First-principles data

According to HSEsol, C18H14O2Se2 [P-1] (at p = 4 GPa) has a calculated band-gap energy of 0.79 eV.